Calculated properties

CaGaO(BO3) (Ccc2), substitutional lithium impurity at the calcium site, in the growth that favours it most by r2SCAN with HSE06 band edges → formation energy with Fermi level in mid gap 1.47 eV
SrCuScS3 (Cmcm), substitutional lanthanum impurity at the strontium site by r2SCAN with HSE06 band edges → transition level above valence band (+1/0) 1.85 eV, transition level below conduction band (+1/0) 0.03 eV
Ta2PdTe7 (C2/m) by r2SCAN+rVV10 → exfoliation energy 23.3 meV/Å², exfoliation energy 89 meV/atom, layer states at Fermi level 0.14 per eV per atom, layer band overlap 0.03 eV, layer work function 4.68 eV
Ba3Sr3Sb2N2 (P63/mmc), La on Sr's site, in the growth that favours it most by r2SCAN+rVV10 with HSE06 band edges → formation energy with Fermi level in mid gap 0.02 eV
Mg2OSe (Pmmn), F on Se's site by DD-RSH-CAM → transition level above valence band (+1/0) 3.42 eV, transition level below conduction band (+1/0) 0.86 eV, transition level above valence band (0/-1) 3.43 eV, transition level below conduction band (0/-1) 0.85 eV
cesium cadmium bromide (P63/mmc), cadmium self-interstitial by HSE06 (remark: further charges may be stable) → transition level above valence band (+2/+1) 2.39 eV, transition level below conduction band (+2/+1) 1.73 eV, transition level above valence band (+1/0) 2.64 eV, transition level below conduction band (+1/0) 1.48 eV
CaAl2Te4 (P4/nbm), aluminum on the calcium site by DD-RSH-CAM (remark: further charges may be stable) → transition level above valence band (+1/-1) 0.95 eV, transition level below conduction band (+1/-1) 1.25 eV
BaLaAgTe3 (Cmcm), (011) slab, terminated by Ag over Te, from the bulk band edges by HSE06 → electron affinity 4.0 eV
double perovskite La2CoPtO6 by r2SCAN+U → formation energy -2.5 eV/atom
ordered Hf0.5Zr0.5O2 (P21), substitutional yttrium impurity at the zirconium site by r2SCAN with HSE06 band edges → transition level above valence band (0/-1) 0.76 eV, transition level below conduction band (0/-1) 4.94 eV
Ba2CoWO6 (Fm-3m), (110) surface, ending in 2 O over Ba2CoWO2 by r2SCAN+U → filled surface states above valence top 0.25 eV, tensile surface stress averaged over directions 0.5 N/m
Y2Cu2In (P4/mbm), (201) slab, terminated by Cu over Y by r2SCAN → surface energy 1.1 J/m2